Calculated properties

- amorphous indium gallium zinc oxide with an atomic ratio of In:Ga:Zn = 1:2:1, O atom (bonded to 2 Ga and 1 Zn; 3.28 Å from the defect) at an O vacancy (charge +2; the missing O was bonded to 2 Ga and 1 Zn; nearest metals Zn at 2.2 Å, Ga at 2.3 Å, Ga at 2.3 Å, Ga at 3.0 Å and Ga at 3.2 Å): LAK on r2SCAN geometries (remark: such values missed their lab check; a learned potential made the glass) quadrupole coupling C_Q of ¹⁷O 4.65 MHz